alpha-Al2O3, silicon–vacancy defect pair (Si_{Al}–V_{Al}), charge -2, atom: Si with 6 O at 1.76 to 1.87 Å, part of the defect
functional: DFT-r2SCAN
QTAIM atomic charge of Si in the ground state: 3.22 e

Si(110) with a full monolayer of H, one bound to each top Si atom, surface Si atom (bonded to H and 3 Si; 2.0 Å below the adsorbate-free surface's top heavy atom) beside reacted F2 (split into 2 × F (on Si)), surface coverage 0.80 nm⁻²
functional: r2SCAN on r2SCAN+rVV10 geometries
remark: other products may be lower
atoms-in-molecules (AIM) charge on Si in the ground state: 0.54 e
Bader charge of Si with the core hole (hole charge included): -0.76 e

silylated SiO2 (α-cristobalite, (101) face) with 2.4 –OSi(CH₃)₃ and 2.4 residual OH per nm², surface Si atom (bonded to O and 2 C, and to N of the adsorbate; 1.2 Å below the adsorbate-free surface's top heavy atom) beside reacted Sn(NMe2)4 (split into C4H12N2Sn (with no bond to the surface), C2H6N (on Si) and C3H9N (with CH3 from the slab, with no bond to the surface)), surface coverage 0.61 nm⁻²
functional: r2SCAN on r2SCAN+rVV10 geometries
remark: one of several forms of this termination; other products may be lower
atoms-in-molecules (AIM) charge on Si in the ground state: 2.97 e
Bader charge of Si with the core hole (hole charge included): 2.51 e

beta-Si3N4 (space group P63/m), B on Si's site next to a vacancy of N, charge 0, on the N site with 3 Si at 1.73 Å, atom: Si with 3 N at 1.75 to 1.76 Å, 1.6 Å from the defect
functional: DFT-r2SCAN
remark: the vacancy's electrons may be shared out unevenly
QTAIM atomic charge of Si in the ground state: 2.29 e
Δq_Bader(Si) relative to the pristine bulk: -0.79 e

H-terminated Si0.5Ge0.5(100)-(2×1) (one H per dimer atom), surface Si atom (bonded to H and 2 Si, and to C of the adsorbate; 0.1 Å below the adsorbate-free surface's top heavy atom) beside reacted InMe3 (split into CH3In (on Ge) and 2 × CH3 (on Si)), surface coverage 0.82 nm⁻²
functional: r2SCAN on r2SCAN+rVV10 geometries
remark: one random arrangement of the alloy; other products may be lower
atoms-in-molecules (AIM) charge on Si in the ground state: 1.28 e
Bader charge of Si with the core hole (hole charge included): 0.01 e

pristine Cu(111), Si atom (bonded to 3 H, and to 2 Cu of the surface) of intact adsorbed Si2H6, surface coverage 1.14 nm⁻²
functional: r2SCAN on r2SCAN+rVV10 geometries
remark: partly dissociated, with a bond stretched by over 18%; at best metastable, as a reacted form is lower
atoms-in-molecules (AIM) charge on Si in the ground state: 1.80 e
Bader charge of Si with the core hole (hole charge included): 0.81 e
screening electrons gained by the adsorbate with the core hole (Bader count, which overstates charge transfer): 1.05

Ir(111), with a quarter layer of O in fcc hollows (2×2), Si atom (in C6H19N3Si; bonded to 3 N, and to O of the surface) of reacted SiH(NMe2)3 (rearranged), coverage 0.98 per nm²
functional: r2SCAN on r2SCAN+rVV10 geometries
remark: other products may be lower
atoms-in-molecules (AIM) charge on Si in the ground state: 3.07 e

bare CoSi2(111), ending in a Si-Co-Si trilayer, surface Si atom (bonded to 3 Co and Si, and to W of the adsorbate; level with the adsorbate-free surface's top heavy atom; one of 2 alike) beside reacted W(CO)6 (split into C5O5W (on Co and Si) and CO (on Co)), coverage 0.91 per nm²
functional: r2SCAN on r2SCAN+rVV10 geometries
remark: other products may be lower
atoms-in-molecules (AIM) charge on Si in the ground state: 0.45 e
Bader charge of Si with the core hole (hole charge included): -0.37 e
peak-to-peak variation of the initial-state silicon 2p3/2 shift among like atoms: 0.20 eV

4H-SiC, boron–oxygen defect pair (B_{C}–O_{C}), 4H polytype, charge +1, on the C site with 4 Si at 1.89 Å and the C site with 4 Si at 1.88 to 1.90 Å, atom: Si with 2 C at 1.83 to 1.84 Å, 1 B at 1.85 Å and 1 O at 2.33 Å, 1.8 Å from the defect
functional: DFT-r2SCAN
QTAIM atomic charge of Si in the ground state: 2.42 e
Δq_Bader(Si) relative to the pristine bulk: -0.31 e

clean (010) face of orthorhombic NiSi (Pnma, shortest axis b), surface Si atom (bonded to 4 Ni and Si, and to C of the adsorbate; 0.2 Å above the adsorbate-free surface's top heavy atom) beside reacted ZnEt2 (split into C2H5Zn (on Ni and Si) and C2H5 (on Si)), surface coverage 0.44 nm⁻²
functional: r2SCAN on r2SCAN+rVV10 geometries
remark: the thin slab distorts; the surface is metastable, as it has a lower form; other products may be lower
atoms-in-molecules (AIM) charge on Si in the ground state: 0.95 e
Bader charge of Si with the core hole (hole charge included): -0.01 e

monoclinic HfO2 (space group P21/c), silicon–oxygen defect pair (Si_{Hf}–O_{i}), charge 0, on the O site with 4 Hf at 2.14 to 2.25 Å, atom: Si with 5 O at 1.68 to 1.83 Å, part of the defect
functional: DFT-r2SCAN
QTAIM atomic charge of Si in the ground state: 3.18 e

Mo(110)/a-SiO2/Mo(110) stack with 1.8 extra O atoms per nm², Si atom (bonded to 2 O at 1.66 to 1.70 Å and 3 Mo at 2.63 to 2.80 Å; 3.3 Å from the defect's centre; 2.4 Å into the amorphous SiO2 from the electrode's outer plane) at Cl on O's site (2.0 Å into the amorphous SiO2 from the electrode's outer plane) in a stack
functional: DFT-r2SCAN
remark: one small model of the interface; the stack has a lower, rebuilt form; includes a wider rearrangement of the stack; atoms move off their sites
silicon net charge from Bader partitioning of the ground-state density: 1.50 e
change in the atom's electron count on creating its core hole, for bands within about 1 eV of the Fermi level: 0.03

HfSiO4 (space group I41/amd), N on O's site, charge -1, atom: Si with 1 N at 1.64 Å and 3 O at 1.64 to 1.65 Å, 1.6 Å from the defect
functional: DFT-r2SCAN
QTAIM atomic charge of Si in the ground state: 3.14 e
Δq_Bader(Si) relative to the pristine bulk: -0.05 e

pristine Mo(110), Si atom (in ClH2Si; bonded to 2 H and Cl, and to 3 Mo of the surface) of the adsorbed product of the step SiH2Cl2 → SiH2Cl* + Cl*, surface coverage 0.89 nm⁻²
functional: r2SCAN on r2SCAN+rVV10 geometries
remark: the product may have lower forms
atoms-in-molecules (AIM) charge on Si in the ground state: 1.22 e
Bader charge of Si with the core hole (hole charge included): 0.32 e
screening electrons gained by the adsorbate with the core hole (Bader count, which overstates charge transfer): 1.10

Si2N2O (space group Cmc21), interstitial H, charge -1, atom: Si with 1 H at 1.52 Å, 1 O at 1.66 Å and 3 N at 1.77 to 1.98 Å, 1.5 Å from the defect
functional: DFT-r2SCAN
QTAIM atomic charge of Si in the ground state: 3.06 e
Δq_Bader(Si) relative to the pristine bulk: -0.07 e

bare C54-TiSi2(001), Si atom (bonded to 3 H and N; one of 2 alike) of intact adsorbed trisilylamine, coverage 0.64 per nm²
functional: r2SCAN on r2SCAN+rVV10 geometries
remark: the thin slab distorts; the surface is metastable, as it has a lower form; at best metastable, as a reacted form is lower; a bond of the surface opens
atoms-in-molecules (AIM) charge on Si in the ground state: 2.72 e
Bader charge of Si with the core hole (hole charge included): 1.93 e
screening electrons gained by the adsorbate with the core hole (Bader count, which overstates charge transfer): 0.61